First-principles data

Vacancy-assisted platinum migration in copper dialuminide (I4/mcm, tetragonal) (starting from an Pt_Al–V_Al pair, whose minimum-energy arrangement puts Pt on the Cu sublattice) was studied in r2SCAN, where its magnetic moment of Pt at the transition state equals 0 μB, its relaxation volume ΔV_rel at the transition state equals -7.9 Å³, its d_min(Pt-Al) at the TS equals 2.48 Å and its d_min(Pt-Cu) at the TS equals 2.52 Å.